We ran PET-OMat-S (machine-learned potential) on Ni6CoMn in P4/mmm, #123 and found that its volume is 11.1 Å³/atom.

We ran DFT (PBEsol) on NiSi2 (nickel disilicide) in Fm-3m, #225 (+2.4% strain applied along the [001] axis) (remark: without LO-TO splitting) and found that its maximum zone-center phonon frequency (no LO-TO splitting) is 339 cm⁻¹.

We ran DFT (PBE) on TlCsI2 in P4/mmm, #123 (remark: doubtful) and found that its hole eff. mass (directional harmonic avg.) is 1.032 m0.

When BeLiP in P4/nmm, #129 (+0.5% (001) biaxial strain) is calculated with DFT (PBE), the frequency of the lowest Γ-point optical mode (negative values denote imaginary frequencies) is 191.2 cm⁻¹, the mean high-frequency relative permittivity is 8.281 and the polarization-averaged long-wavelength refractive index is 2.878.

When InSc4Y2N7 in I4mm, #107 is calculated with DFT (PBEsol), the unit cell dimension a is 3.271 Å, the lattice parameter c is 32.38 Å, the density is 5.470 g/cm^3, the average nearest-neighbour interatomic distance is 2.220 Å, the smallest first-neighbour distance of scandium is 2.138 Å and the longest Sc–neighbour distance in the first coordination sphere is 2.447 Å.

When SiZr2NbO8 in P-4m2, #115 is calculated with MACE-MPA-0 (machine-learned potential), the heat of formation is -2.83 eV atom⁻¹.

We ran DFT (PBEsol) on ordered Mg0.5Zn0.5SnO3 in R3, #146 (-1.5% (0001) biaxial strain) and found that its volume is 11.2 Å³/atom.

We ran DFT (PBEsol) on AlInScN3 in Imm2, #44 (uniaxially strained by -1.5% along [001], zero transverse strain) and found that its elastic strain energy is 3.617 meV/atom and its tension-positive uniaxial stress is -6.663 GPa.

When MoVSe3S in P3m1, #156 (at p = 2 GPa) is calculated with PBE+D3(BJ), the volume is 18.1 Å³/atom.

We ran r2SCAN meta-GGA on HfGeO4 in Pc (remark: doubtful) and found that its hole eff. mass (directional harmonic avg.) is 3.323 m0.

We ran GFN1-xTB (tight binding) on AlB3N4 in Pmm2 (remark: doubtful: it relaxed to a cell whose proportions differ from the given one's by over 8%) and found that its calculated minimum vertical band gap is 1.500 eV.

When Hf3ZrTiN5 in Imm2 (+1.5% biaxial strain in the (001) plane) is calculated with r2SCAN meta-GGA, the unit cell dimension a is 3.218 Å, the lattice parameter b is 4.553 Å, the lattice parameter c is 15.71 Å, the density is 10.74 g/cm^3, the average nearest-neighbour interatomic distance is 2.230 Å and the smallest first-neighbour distance of zirconium is 2.255 Å.